First-principles data

Crystal & Symmetry & Case & Theory & Remark & Result \\
\hline
ScZn3B & Pm-3m & - & r²SCAN & - & density of states N(E) averaged over approximately E$_F$ ± 0.2 eV 0.593 states/eV per atom \\
Th$_3$Al$_2$ & P4/mbm, tetragonal & -1.5% (001) biaxial strain & r²SCAN & - & perpendicular strain ε$_⊥$ along the (001) normal 2.212 % \\
TaZrSi$_2$ & R$\bar{3}$m, rhombohedral & - & WC & - & lowest optical phonon frequency at Γ (imaginary shown as negative) 144.1 cm^-1 \\
LiS & P6$_3$/mmc, hexagonal & - & GGA-PBEsol & doubtful & ε$_s$ 11.5 \\
ZrGe2Si3N8 & C2 & - & HSE06@PBE & - & calculated band gap E$_g$ 3.23 eV \\
Na$_3$Gd$_3$IrAs$_4$ & P6$_3$mc, hexagonal & - & PBE+U & - & max. atomic spin moment m$_s$ 6.980 μ_B \\
Ti$_2$PdPt & Pmm2, orthorhombic & - & MACE-MPA-0 (machine-learned potential) & - & lowest optical phonon frequency at Γ (imaginary shown as negative) 73.76 cm^-1 \\
WMoS$_2$Te$_2$ & P3m1, trigonal & - & rev-vdW-DF2 & doubtful: the k-points may have missed a band edge, or a crossing of bands & calculated band gap E$_g$ 0.19 eV \\